Computed values

We ran DFT (LDA) on the (111) surface of K2S [Fm-3m] (17.2 Å film) and found that its EA is 0.71 eV.
We ran AM05 on the (111) surface of fluorite-type PtSn2 (11.2 Å thick film) (remark: doubtful: it includes the strain energy of another functional's geometry) and found that its specific surface energy is 0.57 J/m2.
We ran DFT-PBE on the (001) surface of Fe4B3 [No. 15] (7.5 Å thick film) and found that its specific surface energy is 3.33 J/m2.
We ran LAK on the (11-20) surface of Al2AsSb [R3m] (12.7 Å film) and found that its EA is 3.99 eV.
We ran DFT-PBE on AlGa4P4Sb [No. 8] and found that its mass per unit volume is 4.085 g/cm3, its nearest-neighbor distance averaged over all atoms is 2.410 Å, its cell length a is 20.73 Å, its cell length b is 3.990 Å, its cell length c is 5.631 Å and its β angle of the conventional unit cell is 105.8 degrees.
When TaNbMoWSe8 [No. 25] is calculated with rev-vdW-DF2, the atomic volume is 21.3 Å³/atom.
When Cd9Zn2HgS12 [Cm] is calculated with PET-OMat-S (machine-learned potential), the vt (polycrystal) is 1.994 km/s and the ΘD (elastic) is 227.6 K.
We ran TPSS on TiVO4 [No. 119] and found that its magnetic moment is 0.17 Bohr magnetons per atom.
When Cd substituting for Al in Ga2AlN2As [P3m1] (1 in 4) is calculated with SCAN, the mean density of states in a window of roughly ±0.4 eV centred on EF is 0.083 states/eV per atom.
We ran DFT-PBE on Zn-site Ga (Ga_Zn) in NaZnAs [No. 129] (1 out of 8) (remark: doubtful: it includes the strain energy of another functional's geometry) and found that its substitution energy E_sub is 0.48 eV.
We ran DFT-PBE on the (100) surface of TaNbN2 [No. 44] (8.8 Å thick film) (remark: doubtful: it includes the strain energy of another functional's geometry) and found that its specific surface energy is 2.99 J/m2.
When a neutral O-site vacancy (V_O) in CsYO2 [No. 194] (32-site supercell, all Δμ = 0 relative to the elemental phases) is calculated with MACE-MPA-0 (machine-learned potential), the formation enthalpy is 6.12 eV.
We ran DFT-PBEsol on the (010) surface of CoNiB2 [No. 38] (7.2 Å thick film) and found that its vacuum work function is 5.09 eV.
When a neutral Sc-site vacancy (V_Sc) (site 2 of 2) in Sc3Al2N5 [No. 166] (calculated in a cell of 40 atoms) is calculated with RPBE (remark: doubtful: the moment doesn't fit the electron count, so bands are partly filled on this k-mesh), the total magnetic moment per cell is 1.154 μB and the maximum spin magnetic moment on a single atom is 0.156 μB.
When bulk MgO (magnesia, Fm-3m) is measured, the band gap is 7.8 eV. We ran DFT (r2SCAN) on the (10-10) surface of wurtzite MgO [P63mc] (5.7 Å film) and found that its theoretical band-gap energy is 3.54 eV.
When the (11-20) surface of In5PAsSb3 [No. 160] (6.7 Å thick film) is calculated with PBEsol+D3(BJ), the EA is 4.41 eV.
We ran MACE-MPA-0 (machine-learned potential) on SnGe2Si2 [Cm] and found that its ΘD (elastic) is 309.0 K.
We ran DFT-PBE on ScAl3N4 [No. 8] and found that its cell length a is 21.09 Å, its cell length b is 3.224 Å and its cell length c is 5.640 Å.
We ran PET-OMat-S (machine-learned potential) on the (110) surface of ZrTiN2 [No. 123] (6.7 Å thick film) and found that its specific surface energy is 1.05 J/m2.
We ran DFT-PBE on B substituting for Si in SiC [I-4m2] (under -1.2% of biaxial strain in the (001) plane, 1 in 16) and found that its cell length a is 3.060 Å, its cell length c is 4.365 Å, its average bond length at the dopant site (4 nearest neighbors) is 1.748 Å and its atomic volume change ΔΩ/Ω0 is -1.112 %.
When a two-dimensional (2D) nanosheet of In2TeSe [No. 186] (1 monolayer) is calculated with rev-vdW-DF2, the formation energy per atom is -0.31 eV atom⁻¹.
When a neutral In-site vacancy (V_In) in CuInSn2P4 [No. 82] (32-site supercell, all Δμ = 0 relative to the elemental phases) is calculated with PW91 (remark: doubtful: it includes the strain energy of another functional's geometry), the formation enthalpy is 2.60 eV.
We ran SevenNet-l3i5 (machine-learned potential) on the (10-10) surface of hcp elemental ruthenium [No. 194] (11.6 Å thick film) and found that its specific surface energy is 2.84 J/m2.
We ran DFT-PBEsol on Cu3In2AlO6 [No. 12] and found that its bulk modulus K is 146 GPa.
When the (100) surface of In2GaAs3 [No. 119] (6.3 Å thick film) is calculated with DFT-PBE, the ionization energy is 4.83 eV.
We ran DFT (r2SCAN) on neutral In on the Si site (In_Si) in In2SiS [No. 160] (28-site supercell, all Δμ = 0 relative to the elemental phases) (remark: doubtful: it includes the strain energy of another functional's geometry) and found that its formation enthalpy is 0.81 eV.
When Sn-site In (In_Sn) (site 2 of 2) in PbSn2C3 [No. 156] (1 out of 8) is calculated with DFT-PBEsol, the substitution energy E_sub is 0.97 eV.
In experiments on the (110) surface of GaP (F-43m), the surface energy is 1.9 J/m² (zinc-blende, (110) face). We ran DFT-PBE on the (110) surface of zinc-blende gallium monophosphide [No. 216] (11.5 Å thick film) and found that its specific surface energy is 0.74 J/m2.
We ran DFT (r2SCAN) on HfZrTi2NbN5 [No. 44] and found that its formation energy per atom is -1.80 eV atom⁻¹.
When AgPt3Au2 [No. 5] is calculated with DFT (r2SCAN), the cell length a is 4.922 Å, the cell length b is 8.566 Å, the cell length c is 4.858 Å, the mass per unit volume is 18.49 g/cm3, the nearest-neighbor distance averaged over all atoms is 2.790 Å and the β angle of the conventional unit cell is 107.6 degrees.
We ran DFT-PBEsol on a neutral H interstitial defect (H_i) in Ge3Si3N8 [No. 174] (28-site supercell, all Δμ = 0 relative to the elemental phases) and found that its formation enthalpy is 2.35 eV.
When the (100) surface of Te2Se [No. 5] (14.4 Å thick film) is calculated with HSE03, the theoretical smallest valence-to-conduction band gap at the same k-point is 0.809 eV.